Calculated properties

According to r2SCAN+rVV10, a substrate-free HfO2 film 5 cation layers thick, cut parallel to the (101) plane of the tetragonal P42/nmc crystal (top and bottom surfaces each with 3 H2O added per 45 Å², Miller indices of the 3.6 × 3.6 × 5.2 Å cell) (remark: not checked against measurements; it may have no barrier to the lower form; only metastable) has a relative energy (references: bulk monoclinic P21/c and free H2O, 0 K) of 136.6 meV per cation and an energy relative to the most stable structure found for this film of 24 meV per cation.

According to HSE06 on r2SCAN+rVV10 geometries, a substrate-free Hf0.5Zr0.5O2 film 2 cation layers thick, cut parallel to the (110) plane of the tetragonal P42/nmc crystal (hkl relative to a 3.6 Å × 3.6 Å × 5.2 Å cell, alternating Hf and Zr cation planes, each surface covered with 2 H2O per 26 Å² cell) (remark: not checked against measurements) has a relative energy (references: bulk monoclinic P21/c and free H2O, 0 K) of 24.2 meV per cation and a bulk energy difference ΔE, parent phase minus monoclinic (P21/c) phase of 124.8 meV per cation.

According to PBEsol on r2SCAN+rVV10 geometries, a free-standing (100) film of 8 cation layers cut from tetragonal (P42/nmc) ZrO2 (indexed on a 3.6 × 3.6 × 5.2 Å cell, with 2 H2O taken up on each face per 37 Å² cell) (remark: not checked against measurements) has a relative energy (references: bulk monoclinic P21/c and free H2O, 0 K) of 115.1 meV per cation and a bulk energy difference ΔE, parent phase minus monoclinic (P21/c) phase of 78.7 meV per cation.